Simulation summary

YZrN<sub>2</sub> (No. 166) was studied in r2SCAN, where its heat of formation equals -1.98 eV/atom. Within r²SCAN+rVV10, magnesium indium oxide (No. 74) is found to have a heat of formation of -2.20 eV/atom. Within r2SCAN, Pt<sub>4</sub>Cu<sub>3</sub>Ge (No. 139) is found to have a heat of formation of -0.27 eV/atom. Within r2SCAN, Li<sub>2</sub>PdAl (No. 216) is found to have a heat of formation of -0.51 eV/atom. Within r2SCAN, SrCa3O4 (Pm-3m) is found to have a heat of formation of -3.12 eV/atom. LiLa<sub>4</sub>NiO<sub>8</sub> (No. 65) was studied in r²SCAN+U, where its heat of formation equals -3.16 eV/atom. gamma-SrRh<sub>2</sub>As<sub>2</sub> was studied in r2SCAN, where its heat of formation equals -0.89 eV/atom. Within r2SCAN, Y<sub>4</sub>NiS<sub>3</sub> (No. 166) is found to have a heat of formation of -1.75 eV/atom. Ba<sub>3</sub>PtO<sub>4</sub> (No. 139) was studied in r2SCAN, where its heat of formation equals -2.29 eV/atom. Within r²SCAN+rVV10, Sr<sub>3</sub>Zn<sub>2</sub>Bi<sub>4</sub> (No. 12) is found to have a heat of formation of -0.70 eV/atom. TaMnP (Pnma) was studied in r2SCAN, where its heat of formation equals -0.78 eV/atom. SrIrP (No. 198) was studied in r²SCAN+rVV10, where its heat of formation equals -1.11 eV/atom. Within r2SCAN, La2Co2Cl (P-6m2) is found to have a heat of formation of -0.83 eV/atom. Within r2SCAN, Ruddlesden-Popper dicalcium manganate (No. 142) is found to have a heat of formation of -2.82 eV/atom. Within r²SCAN+U+rVV10, Ni<sub>2</sub>Mn<sub>3</sub>O<sub>8</sub> (No. 186) is found to have a heat of formation of -1.64 eV/atom. Within r2SCAN, Zr<sub>2</sub>AsTe (No. 160) is found to have a heat of formation of -1.12 eV/atom.